Computed values

At the SOGGA11 level, the Sn(Ge) defect in AlSr₂GeAs in P1̄ (1 out of 6) (remark: doubtful: it includes the strain energy of another functional's geometry) shows a substitutional energy of -0.15 eV.
According to r2SCAN+D3(BJ), the Mg(Sc) defect in AlIn₂ScN₄ in Amm2 (1 out of 4) has a substitutional energy of 3.74 eV.
At the DFT (r2SCAN) level, Se substituting for O (site 1 of 2) in CsK2YbP2O8 in P-3m1 (1 in 16) shows a substitutional energy of 3.28 eV.
At the hybrid DFT (HSE06) level, the Cl(Te) defect (site 3 of 3) in La₆GeTe₅ in C2/m (1 out of 15) shows a substitutional energy of 0.42 eV.
At the DFT (PBEsol) level, Pt substituting for Cr in MgCr2O4 in I41/amd (1 in 8) shows a substitutional energy of 5.32 eV.
At the DFT (r2SCAN) level, the Au(Ag) defect in Bi₆AgPt in R3̄ (1 out of 4) shows a substitutional energy of -0.53 eV.
At the optB86b-vdW level, the Ga(Ti) defect in TiZrSe₄ in P2/m (1 out of 4) (remark: doubtful: it includes the strain energy of another functional's geometry) shows a substitutional energy of 2.94 eV.
At the r2SCAN+rVV10 level, the In(Tl) defect in TlSbP₂S₆ in P2₁ (1 out of 4) (remark: doubtful: it includes the strain energy of another functional's geometry) shows a substitutional energy of 0.47 eV.
At the rev-vdW-DF2 level, the Te(S) defect in Pt₂SnSSe₅ in P3m1 (1 out of 4) (remark: doubtful: it includes the strain energy of another functional's geometry) shows a substitutional energy of 0.20 eV.
At the r2SCAN+SOC level, the In(Zr) defect in ZrTe in P6̄m2 (1 out of 18) (remark: doubtful: it includes the strain energy of another functional's geometry) shows a substitutional energy of 2.96 eV.
According to DFT (PBEsol), the As(Ir) defect in IrKCs₂Br₆ in Fm3̄m (1 out of 4) has a substitutional energy of -0.96 eV.
At the rev-vdW-DF2 level, the S(O) defect (next to 2 Ca, 1 La and 1 Nb) in NbLaCa₂O₆ in R3 (1 out of 18) (remark: doubtful: it includes the strain energy of another functional's geometry) shows a substitutional energy of 3.10 eV.